Simulation summary

AsN6PZn4 [Cm, monoclinic], +2% biaxial strain in the (010) plane, other dimensions held
functional: MVS
calculated minimum direct band gap: 2.948 eV

Ba3O7Sr4 [Immm, orthorhombic], -3.6% uniaxial strain along [001]
functional: PBEsol0+SOC
calculated minimum direct band gap: 4.374 eV